{"compound": "Zn₂MgO₃", "space_group": "Cm", "system": "(001) biaxial strain, ε = -1.5%", "method": "PET-OMAD-S (machine-learned potential)", "strain energy Es [meV/atom]": 2.810, "mean in-plane stress (negative in compression) [GPa]": -2.570}